Calculated properties

Compound, Space group, Method, Remark, Result
MgGa2Te4, "P-42m, #111", HSE06, -, onset of strong absorption (10 per μm) 2.475 eV; reflectance at 589 nm 27.37 %; refractive index at 589 nm 3.174; extinction coefficient at 589 nm 0.239; refractive index at 193 nm 1.923; extinction coefficient at 193 nm 2.429
ZrSnO4, "Pmmm, #47", LAK, doubtful: it includes the strain energy of another functional's geometry, energy relative to the I41md order -24.44 meV/atom